DFT results

gas-phase ion-pair formation e⁻ + HfCl3(NEtMe) → HfCl2(NEtMe)⁺ (rearranged) + Cl⁻ + e⁻ / PBE0-D3(BJ)//ωB97X-D3(BJ) (remark: not checked against measurements) / 0 K thermochemical threshold energy: 8.14 eV
aluminum nitride AlN, O–vacancy complex (O_N–V_Al), charge +1, spin 3/2, about Cs symmetry / PBEsol on HSE06 geometries (remark: a state with opposed spins is lower; the ground state is unsure) / net unpaired spin on all aluminum atoms combined: 0.07 electrons / net unpaired spin on all nitrogen atoms combined: 2.91 electrons / net unpaired spin on all oxygen atoms combined: 0.02 electrons
adsorbed MoCl5 on the O-terminated TiN(111) surface, where O fully occupies the next N layer and every third O carries one H, coverage 1.08 per nm², intact / r²SCAN+rVV10 (remark: an idealized termination; a bond of the surface opens) / deformation energy of the surface: 2.84 eV / deformation energy of the adsorbate: 1.68 eV / adsorbate-surface interaction energy relative to the deformed fragments: -6.79 eV / ΔEc,nl on adsorption (nonlocal dispersion term): -0.39 eV / adsorption ΔZPE: 0.01 eV / highest harmonic vibrational frequency of the adsorbate: 409 1/cm
gas-phase dissociation Mo(MeCp)(CO)(NO)⁻ → Mo(MeCp)(NO)⁻ + CO / ωB97M-V//ωB97X-D3(BJ) (remark: not checked against measurements; far from the other functionals; the double hybrid and the other functionals disagree) / ΔE_diss(0 K): 2.12 eV
rutile SnO2(110), hydroxylated with 4.7 terminal OH/nm² and 4.7 bridging OH/nm², reaction OH* + CF3COOH → O2CCF3* + H2O (surface group's replacement), 1.29 nm² cell / ωB97M-V//r²SCAN+rVV10 (remark: not checked against measurements; sensitive to the slab's thickness) / activation energy from the adsorbed state: 0.91 eV / ΔE‡ measured from the infinitely separated reactants: 0.10 eV / ΔE‡_rev (adsorbed products): 0.93 eV
Nb (Im-3m), Ag_Nb at the 1/2⟨111⟩ screw dislocation, Burgers vector 1/2⟨111⟩, line along ⟨111⟩, one defect per 8.5 Å of line / PBEsol / Ag nearest-neighbour distance at the dislocation core: 2.81 Å / Löwdin Q(Ag), core site: 0.61 e / separation between the most favourable binding site and the centre of the dislocation core: 8.9 Å / excess Voronoi cell volume at its preferred segregation site in the solute-free core: -0.6 %
AlH2Cl adsorbed on Al/Rh-terminated RhAl(110) / rev-vdW-DF2 / adsorption zero-point energy difference, adsorbed minus free state: 0 eV / q_Bader(ads): 0.68 e / work function shift on adsorption at 1 adsorbate per 1.01 nm²: 0.14 eV / highest harmonic wavenumber of the adsorbate: 1762 1/cm
gas-phase reaction Mo(NEt2)6 → MoH(NEt2)5 + EtN=CHMe / ωB97M-V//PBE0-D3(BJ) (remark: not checked against measurements; a species has a lower, rearranged form) / enthalpy of reaction at 298 K: 80.9 kJ mol⁻¹ / G(products) − G(reactants) at 298 K and 1 bar: 11 kJ mol⁻¹ / G(products) − G(reactants) at 500 K and 1 bar: -35 kJ mol⁻¹ / G(products) − G(reactants) at 700 K and 1 bar: -81 kJ mol⁻¹
bare Co(0001) surface, surface Co atom (bonded to 9 Co, and to 2 Si of the adsorbate; 0.1 Å above the adsorbate-free surface's top heavy atom) beside reacted Si2H6 (split into H4Si2 (on Co) and 2 × H (on Co)), coverage 1.19 per nm² / PBEsol ΔSCF on r²SCAN+rVV10 geometries (remark: its lab check passed, but had no case like this; other products may be lower; about the mean of a spin-split line) / cobalt 2p3/2 core-electron binding energy shift (ΔCEBE) from the same level in the substrate: -0.01 eV
layered hexagonal (held flat) Ga0.75Sc0.25N with Gd on 4.17% of the cation sites, stress-free, one quasi-random Ga34Sc12Gd2N48 cell / r²SCAN+rVV10 / average Bader charge of Ga: 1.67 e / average Bader charge of Sc: 1.90 e / average Bader charge of Gd: 1.90 e / average Bader charge of N: -1.73 e
unsupported 8-cation-layer (110) slab cleaved from ferroelectric o-Hf0.5Zr0.5O2 (Pca21), polar axis c, Hf and Zr in alternate planes, with 1 × (3 O replaced by 2 N) on each face per 37 Å² cell / r²SCAN+rVV10 (remark: the same calculation in HSE06 missed its lab check; the k-mesh can miss a band edge) / ionisation energy I from bulk Ev at the face with higher E_vac: 6.02 eV / ionisation energy from the bulk band edge (face with the lower vacuum level): 5.67 eV
amorphous phase of In-Ga-Zn-O with 1:2:1 cation stoichiometry, O atom (bonded to 1 In and 2 Ga; 3.63 Å from the defect) at interstitial H (charge +1; as a hydroxyl; nearest metals Ga at 2.3 Å, Zn at 2.4 Å, Ga at 2.5 Å, Zn at 2.7 Å and Ga at 2.9 Å) / r²SCAN (remark: such values missed their lab check; a learned potential made the glass) / ¹⁷O C_Q: 6.78 MHz / ηQ: 0.28